{"compound": "In2GaAl3S9 (indium gallium aluminum sulfide)", "system": "freestanding sheet", "method": "PW91", "remark": "doubtful", "ionization potential [eV]": 7.08}
{"compound": "MgZnO2", "space_group": "Cm", "system": "+1.5% biaxial strain in the (001) plane", "method": "PET-OMat-S+D3(BJ) (machine-learned potential)", "V/N [A^3/atom]": 12.2}